H_i defect in amorphous In-Zn oxide, cation ratio In:Zn = 1:1, model 1 (162 atoms/cell) / HSE06 (relaxed in HSE06) + transition-state theory with r2SCAN prefactors (remark: a learned potential made the glass; the activation energy is too high, to judge by measurements) / log10 of the defect's diffusivity in cm²/s (charge +1, at 100 °C): -16.8 / log10 of the defect's diffusivity in cm²/s (charge +1, at 200 °C): -13.7 / log10 of the defect's diffusivity in cm²/s (charge +1, at 300 °C): -11.6 / log10 of the defect's diffusivity in cm²/s (charge +1, at 400 °C): -10.2